Computed values

With MACE-MPA-0+D3(BJ) (machine-learned potential), we obtain for Ba2SbAsO6 (space group Fm-3m, #225) (remark: doubtful: the cell and its end members may not have kept one structure) a formation energy referenced to the R-3 phases of BaSbO3 and BaAsO3 of 13.20 meV/atom.